Simulation summary

Within DFT-PBEsol, LiScSe2 in P3m1, trigonal is found to have a lowest q = 0 optical phonon frequency ν_opt (minus sign if imaginary) of 109.2 1/cm, a mean clamped-ion dielectric constant of 7.254 and a n_avg (long-wavelength limit, mean over directions) of 2.693.

Within MACE-MPA-0 (machine-learned potential), MnAg5 in Cmmm is found to have a lowest q = 0 optical phonon frequency ν_opt (minus sign if imaginary) of 84.99 1/cm.

Within DFT-PBEsol, Sc2Au4Cd3 in P-3m1, trigonal is found to have a lowest q = 0 optical phonon frequency ν_opt (minus sign if imaginary) of 35.25 1/cm.

NaScS2 in R-3m was studied in DFT-PBEsol, where its lowest q = 0 optical phonon frequency ν_opt (minus sign if imaginary) equals 142.3 1/cm, its mean clamped-ion dielectric constant equals 6.276, its n_avg (long-wavelength limit, mean over directions) equals 2.505 and its birefringence Δn (n_e − n_o) equals -0.484.

Within PET-OMat-S (machine-learned potential), MgPb3Sn2Te6 in P3m1 is found to have a lowest q = 0 optical phonon frequency ν_opt (minus sign if imaginary) of 22.14 1/cm.

Hf5WZn2 in I4/mmm, tetragonal was studied in PET-OMAD-S (machine-learned potential), where its lowest q = 0 optical phonon frequency ν_opt (minus sign if imaginary) equals 37.26 1/cm.

Within PET-OMat-S (machine-learned potential), CuIn4AlTe8 in P-42m, tetragonal is found to have a lowest q = 0 optical phonon frequency ν_opt (minus sign if imaginary) of 35.23 1/cm.

Within HSE06+D3(BJ), C2H7N3O2 in P-1, triclinic (at a pressure of 4 GPa) is found to have a lowest q = 0 optical phonon frequency ν_opt (minus sign if imaginary) of 88.83 1/cm.

Within DFT-HSE06, EuMg5 in P6/mmm, hexagonal is found to have a lowest q = 0 optical phonon frequency ν_opt (minus sign if imaginary) of 55.78 1/cm.

Within PET-MAD-S 1.6 (machine-learned potential), TiSn3S4Te4 in C2, monoclinic is found to have a lowest q = 0 optical phonon frequency ν_opt (minus sign if imaginary) of 46.16 1/cm.

C32H22Br2O2 in P-1, triclinic was studied in HSE06+D3(BJ), where its lowest q = 0 optical phonon frequency ν_opt (minus sign if imaginary) equals 20.08 1/cm.

TiVCSi in P-3m1, trigonal was studied in DFT-PBEsol, where its lowest q = 0 optical phonon frequency ν_opt (minus sign if imaginary) equals 128.9 1/cm.